DFT results

| Formula | Symmetry | System | Functional | Result |
|---|---|---|---|---|
| Ba3Au4Cu2 | C2/m | - | LDA | DOS within ~0.2 eV of E_F 0.388 states/eV per atom |
| Sc4Pd4SnPb | P4/m | - | MS0 | volume per atom 19 Å3/atom |
| Sc2Ni2In | P4/mbm, no. 127 | (100) surface plane, 3.5 Å film | LDA | electron work function 3.3 eV |
| Ca3Zn | Cmcm | neutral Ca vacancy (6-fold site), 24-atom cell | r2SCAN | DOS within ~0.4 eV of E_F 0.973 states/eV per atom |
| NaAgF2 | C2/m, no. 12 | (100) surface plane, 13.6 Å film | PBEsol | calculated band-gap energy 2.0 eV |
| Zr6AlAs2 | P-62m, no. 189 | - | PBEsol | volume per atom 20 Å3/atom |
| W2Mo2RuRhCo10 | Imm2 | - | PBEsol | formation enthalpy -0.1 eV/atom |
| Ta4Mn5NbNi2 | C2/m | - | PET-OMat-S (machine-learned potential) | volume per atom 14 Å3/atom |
| CuIn2AsS2 | I-4m2, no. 119 | (100) surface plane, 10.2 Å film | PBEsol | surface energy σ 0.5 J/m2 |
| Ni3Al | Pmmn, no. 59 | (100) surface plane, 4.0 Å film | r2SCAN | surface energy σ 2.1 J/m2 |
| Zr3AlS | Cmcm | neutral Al-on-S antisite, 30-atom cell | HSE06 | DOS within ~0.4 eV of E_F 0.505 states/eV per atom |
| KNCO | R3m, no. 160 | (11-20) surface plane, 12.5 Å film | PBEsol | surface energy σ 0.2 J/m2 |